Simulation summary

When migration of O along a Σ3 [1-10](111) symmetric tilt grain boundary in fcc-Rh is calculated with RPBE (remark: the same calculation in r2SCAN missed its lab check), the E_seg relative to the most stable bulk Rh site (negative = bound) is -0.03 eV.